Simulation summary

## SrCa4S5 (space group C2/m)
PET-MAD-S 1.6 (machine-learned potential) results
V/N: 24.1 Å³/atom

## orthorhombic TaRu6Ga5 (space group Cmmm, no. 65), (010) facet, 6.4 Å thick film
DFT-r2SCAN results
work function φ: 4.62 eV

## Sc3Ni7P4 (space group C2/m), neutral Ni vacancy (site 4 of 4), 28-atom cell
DFT-HSE06 results
electronic DOS in a window of about ±0.4 eV centered on the Fermi energy: 0.397 states/eV per atom

## tetragonal In2GaAl3Sb6 (space group P-4m2, no. 115)
MS-PBEl results
calculated widest band gap in the vicinity of the Fermi level: 0.670 eV
calculated ε(lowest unoccupied) − ε(highest occupied): 0.670 eV